Computed values

At the HSE06 level, ordered Mo0.75W0.25O2 (space group Pm-3m, no. 221) (remark: doubtful: the cells may be in different spin or electronic states, so their differences needn't come from the stated change) shows a max. Γ phonon freq. (computed cell) of 719.4 cm^-1.
According to MACE-MPA-0 (machine-learned potential), AlB2-type MnB2 (space group P6/mmm) (-0.75% uniaxial strain along [1-100]) has a max. Γ phonon freq. (computed cell) of 887.0 cm^-1, a strain energy E_s of 0.592 meV atom⁻¹ and an applied uniaxial stress (σ > 0 for tension) of -3.539 GPa.
According to HSE06, AlInS3 (space group Cc) has a max. Γ phonon freq. (computed cell) of 506.8 cm^-1 and a ΔE_mix vs. I41md In2S3 and I41md Al2S3 of -5.036 meV atom⁻¹.
According to HSE06, Cs4ZnP2 (space group R-3m, no. 166) has a max. Γ phonon freq. (computed cell) of 402.3 cm^-1.
According to HSE06, half-Heusler HfRhAs (space group F-43m) has a max. Γ phonon freq. (computed cell) of 219.2 cm^-1.
At the HSE06 level, CsRb2Na3As2 (space group R-3m) shows a max. Γ phonon freq. (computed cell) of 271.8 cm^-1.
According to PET-OMat-S+D3(BJ) (machine-learned potential), LaAlSeS (space group Pm, no. 6) has a max. Γ phonon freq. (computed cell) of 337.1 cm^-1 and a ΔE_mix vs. Pm LaAlSe2 and Pm LaAlS2 of 37.34 meV atom⁻¹.
According to PBEsol, ordered Mg0.5Zn0.5O (space group P3m1, no. 156) (1/1 SL) has a max. Γ phonon freq. (computed cell) of 535.4 cm^-1.
At the EAM (force field) level, TaMo5 (space group P2/m, no. 10) shows a max. Γ phonon freq. (computed cell) of 277.3 cm^-1.
According to HSE06, HfTi3Rh4As4 (space group P-43m) has a max. Γ phonon freq. (computed cell) of 286.8 cm^-1 and a ΔE_mix vs. F-43m TiRhAs and F-43m HfRhAs of 8.164 meV atom⁻¹.
At the MACE-MPA-0 (machine-learned potential) level, LiMgAu2 (space group Cmmm, no. 65) shows a max. Γ phonon freq. (computed cell) of 336.3 cm^-1.
According to EAM (force field), AgAu3Al4 (space group I4mm, no. 107) (remark: doubtful: it relaxed to a cell whose proportions differ from the given one's by over 8%) has a max. Γ phonon freq. (computed cell) of 231.7 cm^-1.
At the LDA level, BiSbTe2Br2 (space group Pm, no. 6) shows a max. Γ phonon freq. (computed cell) of 177.4 cm^-1.
According to PBEsol, Sr3FeO (space group Pm-3m, no. 221) (remark: doubtful: the run may have ended in a false, metastable or unconverged electronic or spin state) has a max. Γ phonon freq. (computed cell) of 244.0 cm^-1.
At the r2SCAN level, ordered MgTe0.5S0.5 (space group Cm, no. 8) shows a max. Γ phonon freq. (computed cell) of 333.4 cm^-1 and a ΔE_mix vs. P63mc MgTe and P63mc MgS of 55.77 meV atom⁻¹.
At the r2SCAN+D3(BJ) level, indium monoselenide (space group C2/m, no. 12) shows a max. Γ phonon freq. (computed cell) of 229.4 cm^-1.